First-principles data

Formula	System	Functional	Remark	Result
amorphous ternary oxide containing indium and gallium in a mole ratio of 2 to 1	In atom (bonded to 6 O at 2.15 to 2.34 Å), pristine, quenched model 5	HSE06 on r2SCAN geometries	such values missed their lab check, which had only other elements; a learned potential made the glass; the sign means little, as η is near 1	quadrupole coupling C_Q of ¹¹⁵In 158 MHz
amorphous indium gallium zinc oxide with an atomic ratio of In:Ga:Zn = 1:2:1	In atom (bonded to 6 O at 2.06 to 2.34 Å), pristine, quenched model 7	HSE06 on r2SCAN geometries	such values missed their lab check, which had only other elements; a learned potential made the glass	quadrupole coupling C_Q of ¹¹⁵In 230 MHz
amorphous In-Ga-Zn oxide (In:Ga:Zn = 3:2:1)	In atom (bonded to 5 O; 3.74 Å from the defect) at an O vacancy holding one H (charge +1; as H on metal; the missing O was bonded to 3 In and 1 Ga; nearest metals In at 2.1 Å, In at 2.3 Å, In at 2.3 Å, Ga at 2.4 Å and Ga at 3.7 Å)	LAK on r2SCAN geometries	such values missed their lab check, which had only other elements; a learned potential made the glass	quadrupole coupling C_Q of ¹¹⁵In 222 MHz
amorphous ternary oxide containing indium and zinc in a mole ratio of 5 to 1	In atom (bonded to 6 O; to 5 O without the defect; 3.61 Å from the defect) at an O vacancy (charge +2; the missing O was bonded to 3 In and 1 Zn; nearest metals Zn at 1.3 Å, In at 2.3 Å, In at 2.4 Å, In at 2.9 Å and Zn at 3.2 Å)	DFT (r2SCAN)	such values missed their lab check, which had only other elements; a learned potential made the glass; includes a lasting rearrangement of the glass	quadrupole coupling C_Q of ¹¹⁵In -205 MHz; field-gradient asymmetry η 0.83
amorphous indium gallium zinc oxide with an atomic ratio of In:Ga:Zn = 3:1:1	In atom (bonded to 6 O; to 5 O without the defect; 3.62 Å from the defect) at interstitial H (charge -1; as a hydroxyl; nearest metals Zn at 2.5 Å, In at 2.6 Å, In at 2.6 Å, Ga at 2.6 Å and In at 2.9 Å)	HSE06 on r2SCAN geometries	such values missed their lab check, which had only other elements; a learned potential made the glass; metals trap two of the electrons, and in HSE06 such forms are almost never as stable as charge +1; includes a lasting rearrangement of the glass	quadrupole coupling C_Q of ¹¹⁵In 275 MHz
amorphous indium gallium zinc oxide with an atomic ratio of In:Ga:Zn = 4:1:1	In atom (bonded to 6 O; 3.98 Å from the defect) at an O vacancy with one H 3.5 Å away (charge -1; as H on metal; the missing O was bonded to 2 In and 1 Ga; the metals nearest to the vacant site are In at 1.7 Å, In at 1.8 Å, In at 2.1 Å, In at 3.0 Å and In at 3.6 Å)	LAK on r2SCAN geometries	such values missed their lab check, which had only other elements; a learned potential made the glass; it may ionize in a larger cell; metals trap two of the electrons, and in HSE06 such forms are almost never as stable as charge +1	quadrupole coupling C_Q of ¹¹⁵In 165 MHz
amorphous ternary oxide containing indium and gallium in a mole ratio of 1 to 2	In atom (bonded to 6 O at 2.09 to 2.58 Å), pristine, quenched model 4	HSE06 on r2SCAN geometries	such values missed their lab check, which had only other elements; a learned potential made the glass	quadrupole coupling C_Q of ¹¹⁵In 311 MHz
amorphous In-Ga oxide (In:Ga = 1:1)	In atom (bonded to 5 O at 2.05 to 2.38 Å), defect-free, quenched sample 6	DFT (r2SCAN)	such values missed their lab check, which had only other elements; a learned potential made the glass	quadrupole coupling C_Q of ¹¹⁵In -86 MHz; field-gradient asymmetry η 0.75
amorphous indium gallium zinc oxide with an atomic ratio of In:Ga:Zn = 4:2:3	In atom (bonded to 5 O; to 6 O without the defect; 2.16 Å from the defect) at an O vacancy with one H 3.5 Å away (charge -1; as H on metal; the missing O was bonded to 3 In and 1 Zn; the metals nearest to the vacant site are In at 1.9 Å, In at 2.2 Å, In at 2.2 Å, In at 2.4 Å and Zn at 2.9 Å)	LAK on r2SCAN geometries	such values missed their lab check, which had only other elements; a learned potential made the glass; it may ionize in a larger cell; metals trap two of the electrons, and in HSE06 such forms are almost never as stable as charge +1	quadrupole coupling C_Q of ¹¹⁵In -341 MHz
amorphous indium gallium zinc oxide with an atomic ratio of In:Ga:Zn = 10:1:1	In atom (bonded to 6 O at 2.03 to 2.27 Å), pristine, quenched model 7	HSE06 on r2SCAN geometries	such values missed their lab check, which had only other elements; a learned potential made the glass	quadrupole coupling C_Q of ¹¹⁵In -106 MHz
amorphous ternary oxide containing indium and gallium in a mole ratio of 1 to 5	In atom (bonded to 6 O at 2.13 to 2.60 Å), pristine, quenched model 6	DFT (r2SCAN)	such values missed their lab check, which had only other elements; a learned potential made the glass	quadrupole coupling C_Q of ¹¹⁵In -179 MHz; field-gradient asymmetry η 0.86
a-InGaZnO₄ at a low density of 5.24 g/cm³	In atom (bonded to 6 O; 3.39 Å from the defect) at an O vacancy with one H 2.1 Å away (charge -1; as H on metal; the missing O was bonded to 2 Ga and 1 Zn; the metals nearest to the vacant site are Ga at 1.4 Å, Ga at 1.4 Å, Zn at 1.9 Å, Ga at 3.8 Å and In at 3.8 Å)	LAK on r2SCAN geometries	such values missed their lab check, which had only other elements; a learned potential made the glass; metals trap two of the electrons, and in HSE06 such forms are almost never as stable as charge +1	quadrupole coupling C_Q of ¹¹⁵In -128 MHz